We ran SCAN on Hf2ZrSn3N8 (C2/m) (remark: doubtful: it includes the strain energy of another functional's geometry) and found that its mixing enthalpy with respect to R-3m Hf3Sn3N8 and R-3m Zr3Sn3N8 is 0.803 meV atom⁻¹.